Task: estimate the HSE06 result for a neutral Rh-on-Si antisite defect in cubic CuRhIrSi (space group #216) (supercell size: 32 atoms).
Answer: DOS near EF (about ±0.4 eV) 0.301 states/eV per atom

Q: What does PBEsol give for Sn-site Al (site 1 of 2) in orthorhombic Sn3AuBa2 (space group #69) (1 out of 12)?
A: The DOS near EF (about ±0.4 eV) is 0.441 states/eV per atom.

Q: What does r2SCAN+SOC give for a neutral Ag-on-Au antisite defect (site 2 of 3) in tetragonal AgAu4Ba2Si3 (space group #115) (supercell size: 30 atoms)?
A: The DOS near EF (about ±0.4 eV) is 0.386 states/eV per atom.

Task: estimate the mBEEF result for trigonal Al2Co2Si (space group #164).
Answer: DOS near EF (about ±0.4 eV) 0.570 states/eV per atom

Task: estimate the PBEsol result for Au-site Ga (site 4 of 4) in tetragonal In2CuAu9 (space group #123) (1 out of 18).
Answer: DOS near EF (about ±0.4 eV) 0.291 states/eV per atom

Task: estimate the rev-vdW-DF2 result for orthorhombic Al4CuPdCa2 (space group #38).
Answer: DOS near EF (about ±0.4 eV) 0.397 states/eV per atom

Task: estimate the r2SCAN result for Sr-site Na in orthorhombic PdSr2Ba (space group #63) (1 out of 12).
Answer: DOS near EF (about ±0.4 eV) 0.667 states/eV per atom

Task: estimate the r2SCAN-L result for B-site O in tetragonal Mn2B (dimanganese boride) (space group #140) (O doping level: 12.5%).
Answer: DOS near EF (about ±0.4 eV) 1.017 states/eV per atom

Task: estimate the PBEsol result for a neutral Sc-on-Al antisite in Sc3RuAl2 (space group P4/mmm) (24-atom cell).
Answer: DOS near EF (about ±0.4 eV) 0.604 states/eV per atom

Q: What does HSE06 give for tetragonal CuTiZr (space group #129)?
A: The DOS near EF (about ±0.4 eV) is 0.505 states/eV per atom.

Q: What does PBEsol give for P substituting for O in PuO2 (space group Fm-3m) (6.25% P) (remark: doubtful)?
A: The DOS near EF (about ±0.4 eV) is 1.213 states/eV per atom and the electron spin polarization in an energy window around EF is 99.97 %.

Task: estimate the rev-vdW-DF2 result for YPt5As (space group P4/mmm).
Answer: DOS near EF (about ±0.4 eV) 0.270 states/eV per atom

Task: estimate the PBEsol+SOC result for cubic perovskite MoBaO3.
Answer: DOS near EF (about ±0.4 eV) 0.409 states/eV per atom

Q: What does r2SCAN+rVV10 give for Ru7Ge2Si5 (space group P4/mmm)?
A: The DOS near EF (about ±0.4 eV) is 0.157 states/eV per atom.

Task: estimate the vdW-DF2 result for tetragonal Pd12TiLa3 (space group #123).
Answer: DOS near EF (about ±0.4 eV) 0.294 states/eV per atom

Task: estimate the optB88-vdW result for orthorhombic MoNbS2Se2 (space group #44).
Answer: DOS near EF (about ±0.4 eV) 0.386 states/eV per atom

Q: What does HSE06 give for Nb-site vanadium in orthorhombic NbTi3Ge8 (space group #21) (1 out of 4)?
A: The DOS near EF (about ±0.4 eV) is 0.242 states/eV per atom.

Q: What does PBEsol give for a neutral Bi-on-Ca antisite defect (site 2 of 2) in tetragonal BiCa8Sb5 (space group #82) (supercell size: 28 atoms)?
A: The DOS near EF (about ±0.4 eV) is 0.530 states/eV per atom.

Q: What does r2SCAN give for Sr-site Ba in rhombohedral Al9Y2Sr (space group #166) (1 out of 4)?
A: The DOS near EF (about ±0.4 eV) is 0.419 states/eV per atom.

Q: What does PBEsol give for a neutral missing Au atom (site 3 of 5) in tetragonal AlAu14Mg (space group #123) (supercell size: 32 atoms)?
A: The DOS near EF (about ±0.4 eV) is 0.308 states/eV per atom.

Task: estimate the AM05 result for orthorhombic CoTi3Si2 (space group #58).
Answer: DOS near EF (about ±0.4 eV) 0.789 states/eV per atom

Q: What does vdW-DF-cx give for TiAuZnGa (space group P-1)?
A: The DOS near EF (about ±0.4 eV) is 0.607 states/eV per atom.

Q: What does PBEsol give for orthorhombic VPbBaO4 (space group #63)?
A: The DOS near EF (about ±0.4 eV) is 0.321 states/eV per atom, the electron spin polarization in an energy window around EF is 77.36 % and the largest single-site spin moment (m_max) is 0.690 μB.

Task: estimate the r2SCAN+SOC result for Ge substituting for Si in U3Si (space group I4/mcm) (12.5% Ge).
Answer: DOS near EF (about ±0.4 eV) 2.000 states/eV per atom